DFT results

| Formula | Space group | Case | Functional | Remark | Density of states N(E) averaged over approximately EF ± 0.2 eV [states/eV per atom] |
|---|---|---|---|---|---|
| Au3Ag intermetallic | I4/mmm | (100) surface, 8.1 Å thick | hybrid DFT (HSE06) | doubtful | 0.274 |